We ran transition-state theory on r2SCAN+rVV10 on the reaction [C4H9S]* + HfCpCl3 → Cl* + [C4H9S]Hf(C5H5)Cl2 (HfCpCl3 = trichloro(cyclopentadienyl)hafnium) at a full inhibitor layer of butanethiol (bound by BuSH + OH* → C4H9S* + H2O; 3.3 per nm²) on OH-terminated amorphous HfO2 (6.7 OH nm⁻²) (1.19 nm² cell, gas at 10 Pa) (remark: not checked against measurements; from a constrained structure, not a true saddle; in the adsorbed product the ligand only bridges to the surface; one patch of a glass that a learned potential made; the constraint may raise the top; the products lie above the transition state; with estimated vibrations) and found that its log10(r_net / s⁻¹) per site at 150 °C, competing reactions neglected is -0.5, its log10(r_net / s⁻¹) per site at 250 °C, competing reactions neglected is 0.1 and its log10(r_net / s⁻¹) per site at 350 °C, competing reactions neglected is -0.2.
When the reaction C2F3O2* + H2 → CF3COOH + H* at a full inhibitor layer of CF3COOH (bound by CF3COOH + OH* → C2O2F3* + H2O; 3.4 per nm²) on OH-terminated amorphous SiO2 (4.1 OH nm⁻²) (1.45 nm² cell, gas at 10 Pa) is calculated with transition-state theory on rev-vdW-DF2//r2SCAN+rVV10 (remark: r2SCAN+rVV10 missed its lab check on layers' densities and losses; one patch of a glass that a learned potential made; the loss may only thin the layer; the slab has a lower form), the log10(r_net / s⁻¹) per site at 150 °C, competing reactions neglected is -19.2, the log10(r_net / s⁻¹) per site at 250 °C, competing reactions neglected is -15.2, the log10(r_net / s⁻¹) per site at 350 °C, competing reactions neglected is -12.4 and the log10(r_net / s⁻¹) per site at 450 °C, competing reactions neglected is -10.5.
We ran transition-state theory on rev-vdW-DF2//r2SCAN+rVV10 on the reaction Hf(NMe2)4 → Hf(NMe2)3* + NMe2* (Hf(NMe2)4 = tetrakis(dimethylamido)hafnium) at a full inhibitor layer of butylsilane (bound by SiH3(nBu) → SiC4H10* + H2; 6.3 per nm²) on bare (0001) face of ruthenium (1.57 nm² cell, gas at 10 Pa) (remark: not checked against measurements; a surface atom is drawn up, over an unknown barrier; from a constrained structure, not a true saddle; its electronic state is in doubt; the final products' energy is unknown; the inhibitors move aside, over an unknown barrier; the reference layer relaxed to a lower form; with estimated vibrations) and found that its log10(r_net / s⁻¹) per site at 150 °C, competing reactions neglected is -83.6, its log10(r_net / s⁻¹) per site at 250 °C, competing reactions neglected is -68.9 and its log10(r_net / s⁻¹) per site at 350 °C, competing reactions neglected is -58.9.
We ran transition-state theory on r2SCAN+rVV10 on the reaction Ru(tmm)(CO)3 → Ru(tmm)(CO)2* + CO* (Ru(tmm)(CO)3 = tricarbonyl(trimethylenemethane)ruthenium) at a full inhibitor layer of butanethiol (bound by BuSH → C4H9S* + ½ H2; 5.9 per nm²) on bare Cu(100) (1.01 nm² cell, gas at 10 Pa) (remark: not checked against measurements; a higher saddle may lie on the way; a product has no bond to the surface, and might desorb; a surface atom is drawn up, over an unknown barrier; an unconfirmed saddle; the product can fall back, so it assumes a further step that takes 1 s; with estimated vibrations) and found that its log10(r_net / s⁻¹) per site at 150 °C, competing reactions neglected is -41.7, its log10(r_net / s⁻¹) per site at 250 °C, competing reactions neglected is -36.2 and its log10(r_net / s⁻¹) per site at 350 °C, competing reactions neglected is -32.5.
When the reaction Ru(tmm)(CO)3 → Ru(tmm)(CO)2* + CO* (Ru(tmm)(CO)3 = tricarbonyl(trimethylenemethane)ruthenium) at a full inhibitor layer of pinacolborane (bound by HBpin → HBpin*; 2.2 per nm²), less one molecule per cell, on clean (100)-oriented TiN surface (1.78 nm² cell, gas at 10 Pa) is calculated with transition-state theory on optB88-vdW//r2SCAN+rVV10 (remark: not checked against measurements; an unconfirmed saddle; its electronic state is in doubt; the inhibitors move aside, over an unknown barrier; the product can fall back, so it assumes a further step that takes 1 s; with estimated vibrations), the log10(r_net / s⁻¹) per site at 150 °C, competing reactions neglected is 3.9, the log10(r_net / s⁻¹) per site at 250 °C, competing reactions neglected is 1.2 and the log10(r_net / s⁻¹) per site at 350 °C, competing reactions neglected is -1.2.
When the reaction O-H* + MoO2Cl2 → O-MoO2Cl* + HCl at a full inhibitor layer of bis(dimethylamino)dimethylsilane (bound by SiMe2(NMe2)2 + H* → SiC4H12N* + C2H7N; 2.0 per nm²), less one molecule per cell, on native oxide of molybdenum, modeled as amorphous MoO3 with 4.1 OH per nm² (1.46 nm² cell, gas at 10 Pa) is calculated with transition-state theory on r2SCAN+rVV10 (remark: not checked against measurements; one patch of a glass that a learned potential made; with estimated vibrations), the log10(r_net / s⁻¹) per site at 250 °C, competing reactions neglected is 2.4, the log10(r_net / s⁻¹) per site at 400 °C, competing reactions neglected is 1.7 and the log10(r_net / s⁻¹) per site at 550 °C, competing reactions neglected is 1.3.
When the reaction Ru(chd)(CO)2* + H2 → RuH(CO)2(chd·H)* (and then RuC8H10O2 leaves to the gas) on β-Si3N4(0001) with 6.0 OH and 6.0 NH per nm², carrying the product of Ru(chd)(CO)3 → Ru(chd)(CO)2* + CO (1.50 nm² cell, gas at 10 Pa) is calculated with transition-state theory on r2SCAN+rVV10 (remark: not checked against measurements; a higher saddle may lie on the way; a lower path may exist; an unconfirmed saddle; an upper limit; the adsorbed and transition states count from slightly different forms of the surface; the reference surface relaxed to a lower form; the saddle may be that of another motion; the slab has a lower form; with estimated vibrations), the log10(r_net / s⁻¹) per site at 150 °C, competing reactions neglected is -8.9, the log10(r_net / s⁻¹) per site at 250 °C, competing reactions neglected is -6.6, the log10(r_net / s⁻¹) per site at 350 °C, competing reactions neglected is -5.0 and the log10(r_net / s⁻¹) per site at 450 °C, competing reactions neglected is -3.9.
We ran transition-state theory on rev-vdW-DF2//r2SCAN+rVV10 on the reaction Mo(cht)(CO)3 → Mo(cht)(CO)2* + CO* (Mo(cht)(CO)3 = tricarbonyl(cycloheptatriene)molybdenum) on bare cubic TaN(100), distorted (1.54 nm² cell, gas at 10 Pa) (remark: this method missed its lab check on sticking probabilities; a structure isn't fully relaxed; its electronic state is in doubt; the adsorbed molecule has a nearly broken bond; the ideal slab's distortion is peculiar to this cell; the product can fall back, so it assumes a further step that takes 1 s; with estimated vibrations) and found that its log10(r_net / s⁻¹) per site at 150 °C, competing reactions neglected is -7.4, its log10(r_net / s⁻¹) per site at 250 °C, competing reactions neglected is -5.9, its log10(r_net / s⁻¹) per site at 350 °C, competing reactions neglected is -4.9 and its log10(r_net / s⁻¹) per site at 450 °C, competing reactions neglected is -4.2.
When the reaction O-H* + InCp → O-In* + CpH (InCp = (cyclopentadienyl)indium) at a full inhibitor layer of (dimethylamino)trimethylsilane (bound by SiMe3(NMe2) + H* → SiC3H9* + C2H7N; 2.7 per nm²), less one molecule per cell, on OH-terminated amorphous Al2O3 (7.2 OH nm⁻²) (1.11 nm² cell, gas at 10 Pa) is calculated with transition-state theory on rev-vdW-DF2//r2SCAN+rVV10 (remark: not checked against measurements; one patch of a glass that a learned potential made; the slab has a lower form; with estimated vibrations), the log10(r_net / s⁻¹) per site at 150 °C, competing reactions neglected is 1.0, the log10(r_net / s⁻¹) per site at 250 °C, competing reactions neglected is 0.8 and the log10(r_net / s⁻¹) per site at 350 °C, competing reactions neglected is 0.7.
We ran transition-state theory on optB88-vdW//r2SCAN+rVV10 on the reaction [C8H20NSi]* + Hf(NMe2)4 → NMe2* + [C8H20NSi]Hf(NMe2)3* (Hf(NMe2)4 = tetrakis(dimethylamido)hafnium) at a full inhibitor layer of (tert-butyl)(dimethylamino)dimethylsilane (bound by SiMe2(tBu)(NMe2) → SiC8H20N* + ½ H2; 2.0 per nm²) on bare (110) face of tungsten (1.48 nm² cell, gas at 10 Pa) (remark: not checked against measurements; from a constrained structure, not a true saddle; the final products' energy is unknown; with estimated vibrations) and found that its log10(r_net / s⁻¹) per site at 150 °C, competing reactions neglected is -45.3, its log10(r_net / s⁻¹) per site at 250 °C, competing reactions neglected is -37.9 and its log10(r_net / s⁻¹) per site at 350 °C, competing reactions neglected is -32.9.
When the reaction C5H13O2Si* → C3H7* + C2H6O2Si* at a full inhibitor layer of trimethoxy(propyl)silane (bound by Si(nPr)(OMe)3 → SiC5H13O2* + CH2O* + ½ H2; 2.0 per nm²) on bare (110) face of molybdenum (1.54 nm² cell) is calculated with transition-state theory on optB88-vdW//r2SCAN+rVV10 (remark: r2SCAN+rVV10 missed its lab check on layers' densities and losses; a higher saddle may lie on the way; other bonds change too; the product can fall back, so it assumes a further step that takes 1 s; the products may lie far above their lowest places; with estimated vibrations), the log10(r_net / s⁻¹) per site at 150 °C, competing reactions neglected is -4.8.
When the reaction MoO2(acac)* + H2 → (MoO2(acac)·H2)* (with its H-H bond parted) on amorphous WO3 with 4.1 OH per nm² (a model of tungsten's native oxide), carrying the product of MoO2(acac)2 → MoO2(acac)* + acac* (1.46 nm² cell, gas at 10 Pa) is calculated with transition-state theory on HSE06-D3(BJ)//r2SCAN+rVV10 (remark: not checked against measurements; a spin crossing wasn't calculated; one patch of a glass that a learned potential made; other bonds change too; the path was followed in a higher electronic state; the precursor's own reaction is doubtful; with estimated vibrations), the log10(r_net / s⁻¹) per site at 150 °C, competing reactions neglected is -16.2, the log10(r_net / s⁻¹) per site at 250 °C, competing reactions neglected is -12.6, the log10(r_net / s⁻¹) per site at 350 °C, competing reactions neglected is -10.2 and the log10(r_net / s⁻¹) per site at 450 °C, competing reactions neglected is -8.5.
We ran transition-state theory on rev-vdW-DF2//r2SCAN+rVV10 on the reaction [C6H5N]H* + CoCp(CO)2 → [C6H5N]Co(CO)2* + CpH (CoCp(CO)2 = dicarbonyl(cyclopentadienyl)cobalt) at a full inhibitor layer of aniline (bound by aniline → C6H6N* + ½ H2; 2.0 per nm²) on bare Co(0001) (1.47 nm² cell, gas at 10 Pa) (remark: not checked against measurements; with estimated vibrations) and found that its log10(r_net / s⁻¹) per site at 150 °C, competing reactions neglected is -11.5, its log10(r_net / s⁻¹) per site at 250 °C, competing reactions neglected is -9.6 and its log10(r_net / s⁻¹) per site at 350 °C, competing reactions neglected is -8.3.